Relaxed structures from a DFT study of W on Si's site at the C core of the basal 90° Shockley partial in SiC (P63mc)

They can include metastable forms and reference structures, such as a clean host or a free molecule. Learned potentials proposed many of the starting structures, and made any amorphous part.

The defect in the dipole's cell (C448Si447W, net moment 2 μB), relaxed in r2SCAN:
896
Lattice="19.5527 -20.1928 -1.5565 17.7566 20.1928 1.5522 0 0 12.3107" pbc="T T T"
Si 8.973 -2.387 -0.177
C 8.891 -5.507 -0.06
C 17.578 -17.965 -0.017
Si 19.37 -17.343 -0.014
C 19.455 -15.449 -0.014
Si 15.939 -14.795 -0.013
Si 21.244 -14.823 -0.016
C 15.97 -12.905 -0.013
C 21.284 -12.919 -0.016
Si 14.206 -12.276 -0.012
Si 19.512 -12.287 -0.014
Si 24.853 -12.305 -0.021
C 14.205 -10.402 -0.012
C 19.521 -10.395 -0.012
C 24.866 -10.394 -0.015
Si 12.43 -9.792 -0.013
Si 17.743 -9.765 -0.011
Si 23.084 -9.753 -0.013
Si 28.433 -9.757 -0.017
C 12.413 -7.919 -0.018
C 17.721 -7.872 -0.01
C 23.076 -7.842 -0.01
C 28.442 -7.829 -0.01
Si 8.884 -7.356 -0.033
Si 14.172 -7.284 -0.011
Si 19.49 -7.24 -0.009
Si 24.858 -7.196 -0.009
Si 30.234 -7.204 -0.018
C 14.131 -5.407 -0.007
C 19.437 -5.35 -0.007
C 24.829 -5.284 -0.004
C 30.259 -5.287 -0.022
Si 10.646 -4.889 -0.016
Si 5.409 -4.808 -0.015
Si 15.876 -4.749 -0.005
Si 21.201 -4.705 -0.009
Si 32.08 -4.689 -0.013
Si 26.618 -4.616 0.03
C 10.653 -3.056 -0.004
C 5.487 -2.901 -0.01
C 15.776 -2.857 0.002
C 21.086 -2.81 -0.011
C 32.161 -2.783 -0.018
Si 3.751 -2.262 0.001
Si 13.991 -2.254 0.005
Si 19.267 -2.197 -0.005
Si 24.641 -2.115 0.012
Si 30.373 -2.107 -0.03
C 3.926 -0.395 0.04
C 13.788 -0.366 0.028
C 19.057 -0.312 -0.002
C 36.005 -0.305 -0.009
C 26.563 -2.683 0.091
Si 11.995 0.229 0.073
W 5.946 0.204 0.237
Si 27.168 0.537 0.371
Si 9.415 0.198 1.224
C 8.091 -3.038 1.38
Si 25.077 0.535 1.404
C 8.967 2.094 1.414
C 20.229 -17.98 1.529
Si 22.039 -17.361 1.529
C 22.119 -15.464 1.525
C 16.806 -15.432 1.524
Si 18.584 -14.808 1.523
Si 23.918 -14.841 1.521
C 13.326 -12.883 1.527
C 18.623 -12.912 1.524
C 23.952 -12.931 1.521
Si 16.857 -12.281 1.525
Si 22.177 -12.291 1.523
C 11.549 -10.412 1.527
C 16.86 -10.398 1.526
C 22.19 -10.391 1.525
C 27.54 -10.405 1.522
Si 9.773 -9.809 1.525
Si 15.085 -9.777 1.527
Si 20.408 -9.76 1.527
Si 25.761 -9.751 1.524
C 9.766 -7.945 1.513
C 15.064 -7.894 1.527
C 20.391 -7.86 1.529
C 25.762 -7.829 1.529
Si 11.531 -7.328 1.527
Si 16.825 -7.257 1.529
Si 22.167 -7.224 1.529
Si 27.549 -7.185 1.534
C 6.259 -5.455 1.519
C 11.512 -5.468 1.531
C 16.773 -5.371 1.533
C 22.118 -5.329 1.531
C 27.556 -5.266 1.546
Si 8.037 -4.884 1.464
Si 13.244 -4.789 1.531
Si 18.527 -4.726 1.532
Si 23.891 -4.674 1.533
Si 29.383 -4.655 1.531
C 2.878 -2.885 1.545
C 13.173 -2.898 1.543
C 18.413 -2.833 1.535
C 23.775 -2.78 1.536
C 29.453 -2.758 1.532
Si 11.402 -2.315 1.53
Si 16.611 -2.217 1.543
Si 21.938 -2.174 1.533
Si 33.115 -2.173 1.525
C 21.692 -0.292 1.531
C 33.357 -0.281 1.498
Si 19.894 0.328 1.541
Si 35.158 0.336 1.521
Si 29.925 0.395 1.523
C 3.353 2.194 1.542
C 19.725 2.22 1.542
Si 5.18 2.816 1.537
Si 10.755 2.757 1.517
Si 16.155 2.821 1.547
Si 21.469 2.865 1.54
Si 31.857 2.894 1.542
C 5.246 4.717 1.538
C 10.69 4.661 1.53
C 16.068 4.712 1.543
C 21.396 4.749 1.545
C 31.921 4.78 1.542
Si 7.059 5.316 1.507
Si 12.471 5.316 1.54
Si 17.838 5.355 1.543
Si 28.426 5.457 1.548
C 7.079 7.237 1.526
C 12.445 7.228 1.54
C 17.798 7.25 1.543
C 23.118 7.282 1.548
C 28.426 7.322 1.543
Si 10.657 7.859 1.538
Si 16.013 7.869 1.543
Si 21.342 7.886 1.544
Si 26.651 7.915 1.548
C 10.659 9.776 1.541
C 16.006 9.764 1.543
C 21.329 9.764 1.543
C 26.644 9.775 1.539
Si 14.229 10.402 1.543
Si 19.558 10.395 1.543
Si 24.867 10.382 1.541
C 14.25 12.309 1.545
C 19.572 12.286 1.544
C 24.866 12.25 1.536
Si 16.039 12.928 1.545
Si 21.348 12.898 1.542
C 16.093 14.823 1.547
C 21.388 14.782 1.543
Si 17.889 15.447 1.547
Si 16.252 17.993 1.549
Si 6.395 -2.379 1.556
Si 27.66 -2.092 1.607
C 11.168 -0.423 1.594
C 1.322 -0.32 1.557
C 16.393 -0.331 1.56
Si 3.129 0.299 1.558
Si 14.572 0.284 1.585
C 14.383 2.178 1.551
C 30.082 2.288 1.557
C 24.91 2.387 1.551
Si 26.662 2.991 1.602
C 26.664 4.846 1.573
Si 23.147 5.403 1.551
C 18.001 17.343 1.552
C 28.155 -0.239 1.737
C 6.883 -0.569 1.905
C 8.355 -0.559 2.55
Si 8.841 -2.379 2.93
Si 8.885 -7.345 3.049
C 8.884 -5.485 3.027
Si 24.682 -2.119 3.044
C 24.409 -0.236 3.001
C 30.817 -0.249 3.013
Si 22.553 0.36 3.049
Si 32.561 0.361 3.05
Si 7.943 2.72 2.972
C 7.955 4.644 3.025
C 17.572 -17.964 3.063
Si 19.364 -17.34 3.065
C 19.451 -15.447 3.063
Si 15.949 -14.782 3.065
Si 21.24 -14.821 3.062
C 15.977 -12.897 3.065
C 21.281 -12.918 3.062
Si 14.209 -12.278 3.067
Si 19.51 -12.287 3.064
Si 24.855 -12.306 3.056
C 14.207 -10.405 3.067
C 19.52 -10.395 3.066
C 24.867 -10.395 3.062
Si 12.432 -9.797 3.065
Si 17.741 -9.766 3.067
Si 23.084 -9.754 3.064
Si 28.433 -9.757 3.063
C 12.419 -7.929 3.061
C 17.72 -7.874 3.068
C 23.076 -7.843 3.067
C 28.442 -7.828 3.073
Si 14.174 -7.285 3.065
Si 19.489 -7.241 3.069
Si 24.858 -7.197 3.067
Si 30.234 -7.204 3.074
C 14.135 -5.408 3.067
C 19.435 -5.351 3.071
C 24.831 -5.287 3.069
C 30.261 -5.288 3.083
Si 5.408 -4.825 3.071
Si 10.627 -4.842 3.055
Si 15.875 -4.747 3.072
Si 21.199 -4.707 3.07
Si 32.086 -4.697 3.073
Si 26.621 -4.619 3.075
C 10.597 -2.953 3.065
C 5.493 -2.949 3.084
C 15.773 -2.854 3.08
C 21.08 -2.815 3.071
C 32.18 -2.802 3.077
C 26.571 -2.687 3.078
Si 3.784 -2.253 3.076
Si 13.983 -2.249 3.089
Si 19.264 -2.199 3.075
Si 30.411 -2.111 3.068
C 3.98 -0.354 3.098
C 13.703 -0.367 3.143
C 19.046 -0.315 3.073
C 35.991 -0.302 3.075
Si 0.492 0.321 3.094
Si 17.248 0.311 3.087
C 6.068 2.137 3.062
C 11.664 2.119 3.089
C 17.071 2.204 3.083
C 22.354 2.247 3.081
C 32.709 2.255 3.074
C 27.526 2.377 3.148
Si 13.455 2.782 3.091
Si 18.825 2.843 3.079
Si 24.07 2.929 3.101
Si 34.484 2.871 3.073
Si 29.276 2.999 3.092
C 13.378 4.681 3.081
C 18.741 4.73 3.081
C 24.03 4.801 3.101
C 29.3 4.851 3.082
Si 9.76 5.281 3.064
Si 15.158 5.335 3.083
Si 20.5 5.373 3.083
Si 25.782 5.444 3.107
Si 31.07 5.436 3.08
C 9.759 7.211 3.074
C 15.122 7.238 3.082
C 20.463 7.262 3.083
C 25.769 7.31 3.091
Si 7.979 7.867 3.068
Si 13.334 7.861 3.081
Si 18.683 7.877 3.082
Si 23.994 7.903 3.086
Si 29.31 7.917 3.082
C 13.332 9.768 3.082
C 18.672 9.764 3.081
C 23.983 9.769 3.08
Si 11.553 10.421 3.081
Si 16.898 10.398 3.082
Si 22.211 10.389 3.081
C 11.568 12.345 3.084
C 16.917 12.295 3.083
C 22.217 12.269 3.08
Si 18.698 12.915 3.083
Si 23.991 12.867 3.075
Si 13.366 12.952 3.083
C 18.749 14.803 3.086
C 13.41 14.851 3.084
Si 20.533 15.419 3.088
Si 15.22 15.466 3.086
C 15.325 17.365 3.086
Si 18.903 17.976 3.095
Si 5.775 0.246 3.181
Si 11.825 0.218 3.192
Si 27.874 0.565 3.443
Si 8.367 0.207 4.328
C 8.064 -3.013 4.508
Si 29.968 0.54 4.471
C 8.799 2.081 4.506
C 20.228 -17.978 4.601
Si 22.034 -17.357 4.603
C 22.118 -15.462 4.598
C 16.803 -15.434 4.603
Si 18.582 -14.808 4.604
Si 23.917 -14.843 4.592
C 13.323 -12.89 4.606
C 18.622 -12.912 4.604
C 23.953 -12.933 4.594
Si 16.856 -12.281 4.605
Si 22.177 -12.292 4.6
C 11.55 -10.412 4.604
C 16.86 -10.397 4.606
C 22.191 -10.392 4.603
C 27.539 -10.407 4.598
Si 9.774 -9.811 4.6
Si 15.084 -9.775 4.605
Si 20.409 -9.759 4.604
Si 25.761 -9.75 4.601
C 9.767 -7.949 4.587
C 15.063 -7.891 4.606
C 20.393 -7.859 4.607
C 25.761 -7.827 4.607
Si 11.531 -7.327 4.593
Si 16.824 -7.256 4.607
Si 22.17 -7.221 4.607
Si 27.544 -7.176 4.612
C 6.259 -5.467 4.601
C 11.512 -5.464 4.589
C 16.772 -5.371 4.611
C 22.125 -5.324 4.608
C 27.534 -5.242 4.625
Si 8.024 -4.874 4.563
Si 13.252 -4.801 4.607
Si 18.527 -4.726 4.611
Si 23.903 -4.667 4.606
Si 29.338 -4.603 4.608
C 2.889 -2.867 4.618
C 13.189 -2.92 4.619
C 18.412 -2.833 4.614
C 23.809 -2.765 4.599
C 29.335 -2.63 4.604
Si 11.424 -2.37 4.635
Si 6.382 -2.301 4.615
Si 16.613 -2.217 4.619
Si 21.95 -2.172 4.603
Si 33.124 -2.174 4.607
C 1.358 -0.318 4.635
C 16.407 -0.332 4.625
C 21.693 -0.293 4.58
C 33.355 -0.282 4.605
Si 14.598 0.286 4.643
Si 19.892 0.328 4.602
Si 35.152 0.338 4.615
Si 25.118 0.387 4.6
C 3.366 2.189 4.627
C 14.399 2.18 4.625
C 19.72 2.22 4.617
C 24.957 2.285 4.633
C 30.14 2.391 4.62
Si 10.686 2.686 4.601
Si 5.199 2.788 4.624
Si 16.163 2.824 4.622
Si 21.462 2.865 4.617
Si 31.89 2.937 4.616
C 10.656 4.621 4.61
C 5.255 4.693 4.612
C 16.073 4.714 4.62
C 21.393 4.75 4.621
C 26.662 4.833 4.649
C 31.94 4.809 4.617
Si 7.064 5.298 4.586
Si 12.453 5.296 4.616
Si 17.841 5.356 4.62
Si 23.14 5.416 4.627
Si 28.426 5.447 4.631
C 7.08 7.226 4.603
C 12.436 7.216 4.618
C 17.8 7.251 4.621
C 23.114 7.29 4.625
C 28.426 7.315 4.623
Si 10.653 7.856 4.614
Si 16.014 7.87 4.62
Si 21.339 7.889 4.622
Si 26.651 7.913 4.627
C 10.658 9.775 4.618
C 16.007 9.765 4.62
C 21.327 9.766 4.62
C 26.644 9.773 4.617
Si 14.23 10.405 4.62
Si 19.556 10.395 4.621
Si 24.869 10.383 4.618
C 14.25 12.311 4.622
C 19.57 12.284 4.622
C 24.868 12.253 4.613
Si 16.039 12.929 4.622
Si 21.346 12.894 4.621
C 16.093 14.823 4.624
C 21.388 14.773 4.622
Si 17.888 15.449 4.625
C 17.997 17.346 4.632
Si 16.248 17.994 4.629
Si 27.379 -2.063 4.673
C 6.609 -0.402 4.71
Si 3.179 0.297 4.657
Si 26.668 2.973 4.675
C 11.031 -0.54 4.845
C 26.892 -0.232 4.799
C 9.496 -0.557 5.544
Si 8.979 -2.389 5.984
C 17.577 -17.965 6.137
Si 19.368 -17.341 6.141
C 19.454 -15.448 6.141
Si 15.939 -14.795 6.142
Si 21.242 -14.821 6.139
C 15.97 -12.905 6.143
C 21.283 -12.918 6.139
Si 14.206 -12.276 6.143
Si 19.512 -12.287 6.141
Si 24.853 -12.304 6.132
C 14.205 -10.403 6.143
C 19.52 -10.394 6.143
C 24.866 -10.393 6.139
Si 12.43 -9.793 6.143
Si 17.742 -9.765 6.144
Si 23.084 -9.753 6.142
Si 28.433 -9.758 6.138
C 12.413 -7.919 6.14
C 17.721 -7.872 6.146
C 23.076 -7.842 6.145
C 28.442 -7.829 6.145
Si 8.884 -7.357 6.124
Si 14.172 -7.284 6.146
Si 19.49 -7.24 6.146
Si 24.858 -7.196 6.146
Si 30.234 -7.204 6.137
C 8.892 -5.508 6.098
C 19.437 -5.35 6.148
C 30.259 -5.287 6.133
Si 10.647 -4.891 6.141
Si 5.408 -4.815 6.136
Si 21.201 -4.705 6.147
Si 32.079 -4.689 6.142
C 5.49 -2.929 6.138
C 21.086 -2.81 6.145
C 32.16 -2.783 6.137
Si 30.372 -2.107 6.125
C 24.232 -0.261 6.104
C 36.007 -0.304 6.145
C 30.638 -0.216 6.078
Si 22.489 0.351 6.13
Si 32.492 0.372 6.122
C 11.691 2.12 6.144
Si 7.954 2.726 6.09
C 7.958 4.648 6.124
Si 9.76 5.285 6.144
Si 7.978 7.866 6.145
C 14.132 -5.407 6.15
C 24.829 -5.284 6.152
Si 15.876 -4.749 6.151
Si 26.618 -4.616 6.186
C 10.657 -3.06 6.154
C 15.777 -2.858 6.159
C 26.563 -2.683 6.246
Si 13.993 -2.255 6.163
Si 3.789 -2.24 6.162
Si 19.267 -2.197 6.151
Si 24.641 -2.115 6.167
C 13.79 -0.367 6.186
C 4.053 -0.346 6.218
C 19.057 -0.312 6.154
Si 11.997 0.228 6.232
Si 0.495 0.323 6.16
Si 17.243 0.311 6.168
C 6.098 2.145 6.179
C 17.069 2.203 6.163
C 22.345 2.246 6.152
C 32.696 2.257 6.153
C 27.514 2.354 6.227
Si 13.467 2.795 6.154
Si 18.826 2.841 6.159
Si 24.065 2.934 6.155
Si 29.267 2.947 6.175
Si 34.479 2.868 6.155
C 13.383 4.688 6.156
C 18.741 4.728 6.16
C 24.027 4.802 6.159
C 29.293 4.819 6.168
Si 15.161 5.338 6.157
Si 20.501 5.372 6.161
Si 25.782 5.442 6.181
Si 31.063 5.424 6.159
C 9.759 7.213 6.151
C 15.124 7.24 6.158
C 20.463 7.261 6.161
C 25.769 7.309 6.168
Si 13.335 7.86 6.155
Si 18.683 7.877 6.16
Si 23.994 7.902 6.163
Si 29.311 7.918 6.16
C 13.334 9.766 6.157
C 18.672 9.764 6.16
C 23.984 9.768 6.158
Si 11.555 10.416 6.158
Si 16.898 10.398 6.16
Si 22.211 10.388 6.159
C 11.574 12.333 6.162
C 16.918 12.297 6.161
C 22.217 12.267 6.158
Si 13.368 12.949 6.163
Si 18.699 12.917 6.161
Si 23.992 12.862 6.155
C 13.416 14.848 6.166
C 18.752 14.807 6.163
Si 20.538 15.428 6.162
Si 15.222 15.465 6.164
C 15.33 17.363 6.167
Si 18.91 17.978 6.171
Si 5.934 0.247 6.282
Si 27.169 0.537 6.526
Si 9.419 0.205 7.363
C 8.071 -3.032 7.525
Si 8.03 -4.881 7.617
Si 25.078 0.535 7.559
C 8.971 2.097 7.568
C 20.229 -17.979 7.682
Si 22.038 -17.359 7.684
C 22.119 -15.462 7.678
C 16.806 -15.432 7.68
Si 18.584 -14.808 7.679
Si 23.917 -14.838 7.669
C 13.326 -12.883 7.683
C 18.623 -12.912 7.68
C 23.952 -12.929 7.672
Si 16.857 -12.281 7.681
Si 22.177 -12.291 7.677
C 11.549 -10.412 7.683
C 16.86 -10.398 7.682
C 22.19 -10.391 7.681
C 27.54 -10.404 7.676
Si 9.773 -9.81 7.681
Si 15.085 -9.777 7.683
Si 20.408 -9.76 7.682
Si 25.76 -9.75 7.679
C 9.766 -7.945 7.67
C 15.064 -7.894 7.683
C 20.391 -7.86 7.685
C 25.762 -7.829 7.684
Si 11.531 -7.327 7.684
Si 16.825 -7.257 7.685
Si 22.167 -7.224 7.684
Si 27.548 -7.185 7.689
C 6.257 -5.461 7.672
C 11.511 -5.466 7.689
C 16.774 -5.371 7.689
C 22.118 -5.329 7.687
C 27.556 -5.266 7.701
Si 13.244 -4.788 7.688
Si 18.527 -4.726 7.688
Si 23.892 -4.674 7.689
Si 29.383 -4.655 7.687
C 2.884 -2.874 7.69
C 13.171 -2.897 7.701
C 18.414 -2.833 7.691
C 23.775 -2.78 7.691
C 29.453 -2.758 7.687
Si 6.372 -2.359 7.68
Si 11.4 -2.312 7.688
Si 16.612 -2.217 7.699
Si 21.938 -2.174 7.688
Si 33.114 -2.173 7.679
C 1.337 -0.318 7.698
C 16.394 -0.331 7.716
C 21.692 -0.292 7.686
C 33.355 -0.281 7.652
Si 3.143 0.303 7.71
Si 14.574 0.285 7.741
Si 19.894 0.328 7.696
Si 35.155 0.337 7.674
Si 29.924 0.395 7.678
C 3.351 2.196 7.698
C 14.384 2.178 7.707
C 19.725 2.22 7.698
C 30.082 2.288 7.713
C 24.91 2.386 7.707
Si 5.179 2.806 7.69
Si 10.755 2.76 7.671
Si 16.155 2.822 7.702
Si 21.469 2.865 7.695
Si 31.857 2.894 7.697
C 5.247 4.705 7.685
C 10.689 4.662 7.686
C 16.069 4.712 7.698
C 21.396 4.749 7.7
C 26.665 4.846 7.729
C 31.921 4.78 7.697
Si 7.056 5.313 7.661
Si 12.471 5.317 7.694
Si 17.839 5.355 7.698
Si 23.147 5.403 7.707
Si 28.426 5.457 7.703
C 7.077 7.235 7.68
C 12.444 7.228 7.695
C 17.798 7.25 7.698
C 23.118 7.282 7.703
C 28.426 7.321 7.698
Si 10.655 7.857 7.692
Si 16.013 7.87 7.698
Si 21.341 7.886 7.7
Si 26.651 7.914 7.704
C 10.658 9.775 7.696
C 16.007 9.764 7.698
C 21.328 9.763 7.698
C 26.644 9.774 7.695
Si 14.229 10.403 7.698
Si 19.558 10.394 7.698
Si 24.868 10.38 7.696
C 24.867 12.247 7.692
C 14.251 12.309 7.701
C 19.571 12.285 7.699
Si 16.039 12.929 7.7
Si 21.347 12.896 7.697
C 16.094 14.823 7.702
C 21.389 14.778 7.697
Si 17.889 15.448 7.702
C 18.001 17.345 7.706
Si 16.253 17.994 7.704
Si 27.66 -2.092 7.762
C 11.166 -0.421 7.757
Si 26.662 2.991 7.757
C 6.751 -0.522 7.9
C 28.154 -0.239 7.893
C 8.283 -0.529 8.619
Si 8.809 -2.358 9.065
Si 7.944 2.726 9.122
C 17.573 -17.965 9.218
Si 19.366 -17.342 9.22
C 19.452 -15.448 9.219
Si 15.949 -14.782 9.22
Si 21.241 -14.821 9.217
C 15.977 -12.897 9.221
C 21.282 -12.918 9.217
Si 14.209 -12.278 9.223
Si 19.511 -12.287 9.219
Si 24.855 -12.306 9.21
C 14.207 -10.405 9.222
C 19.52 -10.395 9.221
C 24.867 -10.394 9.217
Si 12.432 -9.796 9.221
Si 17.742 -9.767 9.222
Si 23.084 -9.753 9.22
Si 28.433 -9.756 9.218
C 12.419 -7.928 9.217
C 17.72 -7.874 9.224
C 23.076 -7.843 9.223
C 28.442 -7.828 9.228
Si 8.883 -7.342 9.204
Si 14.174 -7.285 9.22
Si 19.489 -7.241 9.224
Si 24.858 -7.197 9.223
Si 30.234 -7.204 9.23
C 8.879 -5.482 9.18
C 14.134 -5.407 9.223
C 19.435 -5.351 9.227
C 24.831 -5.287 9.224
C 30.261 -5.288 9.238
Si 5.405 -4.824 9.218
Si 10.619 -4.833 9.208
Si 15.875 -4.747 9.228
Si 21.199 -4.707 9.226
Si 32.086 -4.697 9.228
Si 26.621 -4.619 9.23
C 5.488 -2.949 9.221
C 10.576 -2.938 9.216
C 15.772 -2.853 9.235
C 21.08 -2.815 9.226
C 32.18 -2.802 9.232
C 26.571 -2.687 9.233
Si 3.778 -2.252 9.228
Si 13.982 -2.248 9.244
Si 19.264 -2.199 9.23
Si 24.682 -2.119 9.2
Si 30.411 -2.111 9.224
C 3.961 -0.352 9.248
C 19.047 -0.315 9.229
C 35.99 -0.302 9.223
C 24.409 -0.236 9.156
C 30.818 -0.249 9.168
Si 0.489 0.321 9.237
Si 17.249 0.311 9.243
Si 22.553 0.36 9.205
Si 32.561 0.361 9.205
C 6.067 2.141 9.21
C 11.667 2.122 9.242
C 17.071 2.204 9.238
C 22.354 2.247 9.237
C 32.709 2.255 9.23
Si 13.457 2.784 9.246
Si 18.826 2.843 9.235
Si 34.484 2.871 9.229
Si 29.276 2.999 9.248
C 7.955 4.648 9.179
C 13.379 4.683 9.235
C 18.741 4.73 9.236
C 29.3 4.851 9.238
Si 9.761 5.284 9.22
Si 15.159 5.336 9.237
Si 20.501 5.373 9.238
Si 31.07 5.436 9.236
C 9.759 7.212 9.23
C 15.123 7.239 9.237
C 20.463 7.262 9.238
C 25.769 7.31 9.247
Si 7.979 7.869 9.223
Si 13.334 7.862 9.236
Si 18.683 7.877 9.237
Si 23.994 7.902 9.242
Si 29.31 7.917 9.238
C 13.332 9.768 9.237
C 18.672 9.764 9.237
C 23.983 9.769 9.236
Si 11.553 10.422 9.235
Si 16.898 10.398 9.237
Si 22.211 10.388 9.236
C 11.568 12.345 9.239
C 16.918 12.296 9.238
C 22.217 12.267 9.235
Si 18.699 12.916 9.238
Si 23.99 12.865 9.23
Si 13.366 12.952 9.238
C 18.751 14.805 9.24
C 13.41 14.851 9.239
Si 20.536 15.424 9.237
Si 15.22 15.466 9.24
C 15.324 17.365 9.24
Si 18.906 17.978 9.245
C 13.704 -0.365 9.299
Si 11.827 0.222 9.349
Si 5.751 0.252 9.266
C 27.526 2.377 9.303
Si 24.07 2.929 9.257
C 24.03 4.801 9.256
Si 25.782 5.444 9.263
Si 27.874 0.564 9.599
Si 8.351 0.225 10.437
Si 29.969 0.54 10.627
Si 23.919 -14.841 10.748
C 23.953 -12.931 10.75
C 9.767 -7.947 10.742
Si 11.529 -7.324 10.747
C 11.508 -5.459 10.741
Si 8.022 -4.87 10.716
C 8.056 -3.008 10.658
Si 6.37 -2.309 10.748
C 21.693 -0.293 10.736
C 8.805 2.091 10.652
Si 7.066 5.306 10.74
C 20.23 -17.981 10.757
Si 22.038 -17.36 10.757
C 22.12 -15.463 10.754
C 16.804 -15.435 10.759
Si 18.584 -14.81 10.759
C 13.323 -12.89 10.762
C 18.623 -12.913 10.759
Si 16.857 -12.281 10.761
Si 22.178 -12.292 10.755
C 11.55 -10.412 10.759
C 16.86 -10.398 10.762
C 22.191 -10.391 10.758
C 27.539 -10.405 10.754
Si 9.774 -9.81 10.755
Si 15.085 -9.775 10.761
Si 20.409 -9.759 10.76
Si 25.761 -9.75 10.757
C 15.063 -7.892 10.761
C 20.393 -7.859 10.762
C 25.761 -7.827 10.762
Si 16.824 -7.256 10.763
Si 22.17 -7.221 10.762
Si 27.544 -7.176 10.767
C 6.255 -5.458 10.756
C 16.773 -5.371 10.766
C 22.125 -5.324 10.764
C 27.534 -5.242 10.78
Si 13.249 -4.799 10.761
Si 18.527 -4.726 10.766
Si 23.903 -4.667 10.762
Si 29.338 -4.603 10.763
C 2.878 -2.884 10.762
C 13.182 -2.918 10.771
C 18.412 -2.833 10.769
C 23.809 -2.765 10.754
C 29.336 -2.629 10.759
Si 11.415 -2.364 10.786
Si 16.613 -2.217 10.774
Si 21.95 -2.172 10.758
Si 33.125 -2.174 10.762
Si 27.379 -2.063 10.828
C 6.592 -0.422 10.764
C 1.334 -0.32 10.778
C 16.408 -0.331 10.781
C 33.357 -0.282 10.76
Si 3.147 0.295 10.797
Si 14.6 0.287 10.798
Si 19.892 0.328 10.758
Si 35.155 0.336 10.769
Si 25.118 0.387 10.755
C 3.369 2.19 10.78
C 14.4 2.181 10.78
C 19.72 2.22 10.773
C 24.957 2.285 10.788
C 30.14 2.391 10.776
Si 10.689 2.69 10.753
Si 5.203 2.805 10.766
Si 16.163 2.825 10.777
Si 21.462 2.865 10.773
Si 31.891 2.936 10.771
Si 26.668 2.973 10.831
C 10.659 4.625 10.765
C 5.253 4.709 10.758
C 16.073 4.714 10.775
C 21.393 4.75 10.776
C 26.662 4.833 10.804
C 31.94 4.808 10.773
Si 12.455 5.299 10.771
Si 17.841 5.356 10.775
Si 23.14 5.416 10.783
Si 28.425 5.447 10.786
C 7.081 7.231 10.757
C 12.437 7.218 10.772
C 17.8 7.251 10.776
C 23.114 7.29 10.78
C 28.426 7.315 10.779
Si 10.655 7.86 10.768
Si 16.014 7.87 10.775
Si 21.339 7.889 10.777
Si 26.651 7.913 10.782
C 10.658 9.777 10.772
C 16.007 9.765 10.775
C 21.327 9.766 10.776
C 26.643 9.773 10.773
Si 14.229 10.405 10.775
Si 19.556 10.394 10.776
Si 24.868 10.384 10.774
C 14.25 12.312 10.777
C 19.57 12.284 10.776
C 24.867 12.255 10.77
Si 16.039 12.929 10.777
Si 21.345 12.893 10.774
C 16.093 14.823 10.778
C 21.386 14.771 10.773
Si 17.888 15.448 10.778
C 17.997 17.346 10.781
Si 16.247 17.994 10.78
C 11.024 -0.534 10.997
C 26.892 -0.232 10.954
C 9.476 -0.554 11.675
C 30.64 -0.216 12.233
Si 7.975 2.759 12.238
C 24.232 -0.261 12.259
Si 0.493 0.319 12.317
Si 17.243 0.311 12.323
Si 22.489 0.351 12.285
Si 32.494 0.371 12.278
C 11.691 2.122 12.298
C 6.127 2.248 12.318
C 17.069 2.204 12.319
C 22.345 2.246 12.307
C 32.697 2.256 12.309
Si 13.467 2.795 12.31
Si 18.825 2.841 12.315
Si 24.065 2.934 12.31
Si 29.267 2.947 12.33
Si 34.48 2.867 12.31
C 7.974 4.672 12.278
C 13.383 4.689 12.311
C 18.741 4.729 12.315
C 24.027 4.803 12.314
C 29.293 4.82 12.323
Si 9.768 5.297 12.299
Si 15.161 5.339 12.312
Si 20.501 5.372 12.316
Si 25.782 5.442 12.336
Si 31.063 5.425 12.314
C 9.764 7.221 12.307
C 15.124 7.24 12.313
C 20.463 7.261 12.316
C 25.769 7.309 12.323
Si 7.98 7.869 12.301
Si 13.335 7.861 12.311
Si 18.683 7.877 12.315
Si 23.993 7.902 12.319
Si 29.31 7.919 12.315
C 13.334 9.766 12.313
C 18.671 9.764 12.315
C 23.983 9.769 12.313
Si 11.556 10.417 12.313
Si 16.897 10.398 12.315
Si 22.211 10.389 12.314
C 11.574 12.334 12.317
C 16.916 12.296 12.316
C 22.217 12.269 12.313
Si 13.368 12.949 12.318
Si 18.697 12.915 12.316
Si 23.99 12.866 12.31
C 13.416 14.848 12.321
C 18.748 14.803 12.317
Si 20.533 15.42 12.312
Si 15.223 15.465 12.319
C 15.332 17.363 12.321
Si 18.904 17.976 12.322
C 27.514 2.354 12.382
